Calculated properties

When Mg4YSe5 (I4/mmm) is calculated with BLYP (remark: doubtful: it includes the strain energy of another functional's geometry), the formation enthalpy is -1.4 eV atom⁻¹.

When Hf2 N3 W2 (Imm2) is calculated with MACE-MPA-0 (machine-learned potential), the formation enthalpy is -0.9 eV atom⁻¹.

When Ta2Os (P-3m1) is calculated with RPA@r2SCAN, the formation enthalpy is -0.2 eV atom⁻¹.

When La1 Ni4 Pb1 (Cmmm) is calculated with MACE-MPA-0 (machine-learned potential), the formation enthalpy is -0.2 eV atom⁻¹.